Simulation summary

compound; space group; theory; result
In₃Na₃GeI₈; R3̄m, No. 166; r²SCAN+rVV10; "average partial charge on sodium by Bader partitioning 0.86 e; average partial charge on indium by Bader partitioning 0.64 e; average partial charge on germanium by Bader partitioning 0.79 e; average partial charge on iodine by Bader partitioning -0.66 e"
Mn₂CuO₅; C2/c, No. 15; r²SCAN+U; "average partial charge on copper by Bader partitioning 1.27 e; average partial charge on manganese by Bader partitioning 2.02 e; average partial charge on oxygen by Bader partitioning -1.06 e"
WPd5Au4; P4/mmm; r2SCAN meta-GGA; "average partial charge on tungsten by Bader partitioning 0.82 e; average partial charge on palladium by Bader partitioning -0.09 e; average partial charge on gold by Bader partitioning -0.10 e"
(O2)SnF5; C2; r²SCAN+rVV10; "average partial charge on tin by Bader partitioning 2.84 e; average partial charge on oxygen by Bader partitioning 0.30 e; average partial charge on fluorine by Bader partitioning -0.69 e"
Ag₅Sb; Amm2, No. 38; r2SCAN meta-GGA; "average partial charge on silver by Bader partitioning 0.00 e; average partial charge on antimony by Bader partitioning -0.01 e"
Zn₆Y₅Sr; Cmmm, No. 65; r2SCAN meta-GGA; "average partial charge on strontium by Bader partitioning 1.22 e; average partial charge on yttrium by Bader partitioning 1.48 e; average partial charge on zinc by Bader partitioning -1.44 e"
In₂La; Fd3̄m, No. 227; r2SCAN meta-GGA; "average partial charge on lanthanum by Bader partitioning 1.19 e; average partial charge on indium by Bader partitioning -0.59 e"
Ir₂RhMg₃Y₃; P6̄2m, No. 189; r2SCAN meta-GGA; "average partial charge on yttrium by Bader partitioning 1.62 e; average partial charge on magnesium by Bader partitioning 1.44 e; average partial charge on rhodium by Bader partitioning -3.36 e; average partial charge on iridium by Bader partitioning -2.92 e"